{"formula": "Zn2SO", "sg": "P4/mmm", "xc": "PET-OMAD-S (machine-learned potential)", "remark": "doubtful: the cell and its end members may not have kept one structure", "ΔH_mix relative to ZnO (Fm-3m) and ZnS (Fm-3m) [meV/atom]": 225.5}
{"formula": "Zn4S3O", "sg": "Pm-3m", "xc": "AM05", "remark": "doubtful: the cell and its end members may not have kept one structure", "ΔH_mix relative to ZnO (Fm-3m) and ZnS (Fm-3m) [meV/atom]": 175.7}